Computed values

crystal & case & functional & remark & TS energy shift, covered minus clean surface, gas-referenced [eV] \\
\hline
the reaction Ru(C6H6)(tmm)* → Ru(CH2C(CH)CH2)(C6H6)* + H* on Ru(0001) precovered with 3.1 tmm per nm² & 1.59 nm² cell, tmm: trimethylenemethane & r2SCAN+rVV10//rev-vdW-DF2 & the same calculation in rev-vdW-DF2 missed its lab check on clean surfaces' barriers; it binds differently on the clean surface & 2.95 \\
reaction Rh(hfac)(CO)2* → Rh(CO)2* + hfac* on Rh(211) precovered with 5.6 O per nm² & 1.78 nm² cell, hfac: hexafluoroacetylacetonate & RPBE//rev-vdW-DF2 & it binds differently on the clean surface; DFT didn't follow the whole path; the clean surface's value is doubtful & 2.21 \\
conversion of adsorbed Mo((CH$_3$)$_3$CN)2(N(CH$_3$)$_2$)2 into Mo((CH$_3$)$_3$CN)2(CH$_3$NCH$_2$)(N(CH$_3$)$_2$)* plus adsorbed H on Mo(110), CO precoverage 9.1 nm⁻² & slab area 1.75 × 10⁻¹⁴ cm² per cell & RPBE//rev-vdW-DF2 & it binds differently on the clean surface & 2.22 \\
reaction Ir(CH2CHCHCH2)(Cp)* → Ir(CH2CHCCH2)(Cp)* + H* on Ir(211) precovered with 7.7 O per nm² & slab area 1.82 × 10⁻¹⁴ cm² per cell & RPBE//rev-vdW-DF2 & the barrier may be too high, as the path starts above the reactants' lowest state; the clean surface was searched harder than the layer; it binds differently on the clean surface & 3.51 \\